DFT results

PBEsol ΔSCF on r2SCAN+rVV10 geometries predicts that a Bi atom (in C6H18BiClSbSi2; bonded to Cl and Sb, and to O of the surface) of the adsorbed product of the step O-BiCl2* + Sb(SiMe3)3 → O-BiCl(Sb(SiMe3)2)* + SiMe3Cl (earlier: BiCl3 binds at O-H and loses Cl as HCl) on α-cristobalite SiO2(101) with 4.9 single silanols per nm² (coverage 0.61 per nm²) (remark: not checked against measurements; the product may have lower forms; less sure, as electrons probably drifted into a level that the hole pulls down) has a Bi 4f7/2 binding energy shift relative to Bi bonded to 3 Cl in gas-phase BiCl3 of -2.18 eV.